ωB97X-D3(BJ) gives the bimolecular gas-phase abstraction [Cu(dmap)2] + H → [Cu(CH3N(CH3)CHCH(CH3)O)(dmap)] + H2 (dmap: 1-dimethylamino-2-propoxide) a Hirshfeld stockholder charge on the first product's copper atom of 0.47 e, a second-product H–H separation for the newly formed bond of 0.76 Å and a Mayer BO (new H-H bond, product 2) of 1.00.